r²SCAN on r²SCAN+rVV10 geometries predicts that an N atom (in C6H18N3Sn; bonded to 2 C and Sn; accepting an H bond from N) of the adsorbed product of the step N-H* + Sn(NMe2)4 → N-Sn(NMe2)3* + HNMe2 on AlN(10-10), with one NH2 on each top Al and one H on each top N (coverage 1.08 per nm²) (remark: the product may have lower forms) has a Bader atomic charge q(N) in the electronic ground state of -1.25 e, a final-state partial charge on N from Bader analysis, including the charge of the core hole of -1.18 e and an increase in the adsorbate's Bader electron population with the core hole (an overestimate of the charge transfer) of 0.19.